Computed values

## clean Ge(100)-p(2×2) with buckled dimers, lateral cell area: 1.28 nm²
r2SCAN+rVV10 results
highest occupied level of the slab relative to vacuum: -5.00 eV
vacuum-referenced conduction band minimum (CBM) of the slab: -4.58 eV

## Ti-O cleavage by aqueous HO<sub>2</sub>⁻ (O-O bond preserved) in a Ti(OH)<sub>3</sub>-OTi(OH)<sub>3</sub> cluster representing TiO<sub>2</sub>, with 3 more explicit water molecules and 1 mol dm⁻³ etchant, entering group attaches to the metal first, not the most favourable route found
LC-ωPBE-D3(BJ)/SMD//B3LYP-D4 results
remark: this method missed its lab check; the metal has fewer neighbors than in many solids, so may react far more easily than its film; the metal may hold too few waters; ωB97M-V's barriers on metals are below measured ones; forms with a further bridge, which can be much lower, were left out
ΔG‡(25 °C, largest rise from reactants or any earlier minimum): 48.7 kJ mol⁻¹